Task: estimate the HSE06 result for a (10-10)-oriented surface of GaPdLa (space group P-62m, #189) (12.4 Å thick).
Answer: work function 2.38 eV

Task: estimate the PBEsol result for a (1 1 0)-oriented surface of B19 PtMo (4.6 Å thick).
Answer: work function 4.89 eV